Simulation summary

According to PET-OMAD-S+D3(BJ) (machine-learned potential), ordered GaP₀.₄As₀.₆ [I4̄m2, No. 119] (+1% strain along [100], no Poisson relaxation) has an energy difference ΔE with respect to the unstrained lattice of 0.919 meV atom⁻¹ and an axial stress under uniaxial loading (tensile positive) of 1.375 GPa. According to PBE0@PBE, phenacite-type germanium(IV) nitride (initial space group P63/m) has a calculated band gap of 4.05 eV. According to HSE06@PBE, ordered Sn₀.₅Si₀.₅O₂ [R3̄m, No. 166] (lattice parameters set to GeSiO₄ values) has a calculated band gap of 5.92 eV. At the PBEsol level, vacancy-ordered double perovskite cesium hexaiodotellurate shows a volume of 43.5 Å^3/atom. At the PBEsol level, YScO₃ [R3̄c, No. 167] shows a density of 4.374 g/cc, an average nearest-neighbor distance of 2.015 Å and an a of 5.699 Å. Experimentally, YScO3 (perovskite, Pnma) has a density of 4.931 g/cm³ (from unit-cell volume). At the PBEsol level, Mg2GeSiO6 [R3] (+0.5% biaxial strain in the (0001) plane) shows an average electron effective mass of 0.39 m₀. According to PET-OMat-S (machine-learned potential), MnFePd [Cm] (remark: doubtful) has a VRH shear modulus G of 47.28 GPa, an E_Hill of 124.8 GPa, a maximum zone-centre phonon frequency ω_max of the modelled cell of 259.6 cm^-1, a Poisson's ratio (Voigt–Reuss–Hill average) of 0.320, a polycrystalline longitudinal sound velocity of 4.527 km/s and a polycrystalline transverse sound velocity of 2.330 km/s. At the LDA level, Ag3VO4 [C2/c] (-2.25% biaxial strain in the (001) plane) shows an average electron effective mass of 1.23 m₀. At the WC level, ordered Si₀.₅Ge₀.₅ [P6̄m2, No. 187] shows a volume of 21.4 Å^3/atom. According to PBEsol, LiNbO3-type zinc metastannate has a volume of 11.3 Å^3/atom. At the AM05 level, CdYKN₂ [P4̄m2, No. 115] (remark: doubtful: the gap is so narrow that the bands may be inverted) shows an average electron effective mass of 0.25 m₀. According to MACE-MPA-0 (machine-learned potential), PdAgSn8 [C222] (remark: without LO-TO splitting) has a highest Γ-point phonon frequency of 138 cm^-1. According to PBE, rock-salt cadmium(II) oxide has a bulk modulus B of 127 GPa. Measurements on it find a bulk modulus of 148 GPa (monteponite, isothermal). At the PBEsol level, ordered Ge₀.₂Si₀.₈ [R3m, No. 160] ((0001) in-plane biaxial strain of +1.5%) shows a volume of 21.0 Å^3/atom. At the PBEsol level, Sc6InN7 [R-3m] (-1.5% biaxial strain in the (0001) plane) shows a volume of 11.1 Å^3/atom. According to PBEsol, Al₅C₃N [P6₃/mmc, No. 194] (under uniaxial strain of -2% in the [0001] direction) has a directional harmonic mean hole mass ⟨1/m_h*⟩⁻¹ of 0.722 m₀, an energy difference ΔE with respect to the unstrained lattice of 4.476 meV atom⁻¹ and an axial stress under uniaxial loading (tensile positive) of -6.500 GPa. According to r2SCAN, V₄CaRb₂O₁₂ [I4̄, No. 82] has a maximum atom-resolved spin moment of 0.000 Bohr magnetons. At the r2SCAN level, rutile-type silicon dioxide shows a static dielectric constant ε_0 of 10.6. Experiment gives SiO2 (amorphous, fused silica) a static permittivity of 3.78. According to PBEsol, R8 germanium has an a of 9.867 Å, a unit-cell parameter c of 5.860 Å, a density of 5.859 g/cc, an average nearest-neighbor distance of 2.485 Å, a shortest Ge–neighbor distance in the first coordination shell of 2.485 Å and a largest Ge–ligand distance in the first coordination shell of 2.535 Å. In experiments on Ge (diamond, Fd-3m), the density is 5.36 g/cm³ (293 K). At the revPBE level, delafossite CuAlO2 [R-3m] shows a calculated band gap of 1.81 eV. At the PBE level, sodium zinc orthosilicate (Na₂ZnSiO₄) [Pc, No. 7] ((001) in-plane biaxial strain of +2.4%) shows an energy difference ΔE with respect to the unstrained lattice of 3.825 meV atom⁻¹ and an average in-plane stress (σ_xx + σ_yy)/2 (tensile > 0) of 2.135 GPa. According to MS2, ordered Sn₀.₂₅Ge₀.₅Si₀.₂₅O₂ [C2/m, No. 12] ((001) in-plane biaxial strain of +0.5%) has an average electron effective mass of 0.25 m₀. At the PBEsol level, GaB₄P₅ [Cm, No. 8] ((001) in-plane biaxial strain of +2.4%) shows a calculated E_g (direct) of 0.560 eV. At the PBE level, Ga₂InP₂Sb [Imm2, No. 44] (lattice parameters set to InGa₂As₂Sb values) shows a calculated band gap of 0.00 eV.